CoSi3P4 in I-42m | a learned potential, quasi-harmonic to first order, on a structure that the potential relaxed and DFT didn't | αc (300 K, MLIP): -1.3 ppm/°C
Nd3LuN3 in No. 221 | a learned potential, quasi-harmonic to first order, on a structure that the potential relaxed and DFT didn't | αc (300 K, MLIP): 8.8 ppm/°C
LuB2C2 in P4/mbm | a learned potential, quasi-harmonic to first order, on a structure that the potential relaxed and DFT didn't | αc (300 K, MLIP): 14.6 ppm/°C
Pd5H4 in No. 87 | PET-OMAD, quasi-harmonic to first order, on a structure that the potential relaxed and DFT didn't | αc (300 K, MLIP): 11.8 ppm/°C
Zr5Ir3B in No. 193 | a learned potential, quasi-harmonic to first order, on a structure that the potential relaxed and DFT didn't | αc (300 K, MLIP): 16.1 ppm/°C
Mg2Ir5BeB2 in P4/mbm | a learned potential, quasi-harmonic to first order, on a structure that the potential relaxed and DFT didn't | αc (300 K, MLIP): 7.6 ppm/°C
LaPt3P in No. 129 | a learned potential, quasi-harmonic to first order, on a structure that the potential relaxed and DFT didn't | αc (300 K, MLIP): -1.3 ppm/°C
Zr5CuBi3 in No. 193 | a learned potential, quasi-harmonic to first order, on a structure that the potential relaxed and DFT didn't | αc (300 K, MLIP): 11.3 ppm/°C
Ba2ZnBi2 in No. 72 | a learned potential, quasi-harmonic to first order, on a structure that the potential relaxed and DFT didn't | αc (300 K, MLIP): 16.8 ppm/°C
LaPd4Ge12 in Im-3 | a learned potential, quasi-harmonic to first order, on a structure that the potential relaxed and DFT didn't | αc (300 K, MLIP): 9.3 ppm/°C
Lu2SnC in No. 194 | a learned potential, quasi-harmonic to first order, on a structure that the potential relaxed and DFT didn't | αc (300 K, MLIP): 7.1 ppm/°C
Y3Tc in No. 62 | a learned potential, quasi-harmonic to first order, on a structure that the potential relaxed and DFT didn't | αc (300 K, MLIP): -1.6 ppm/°C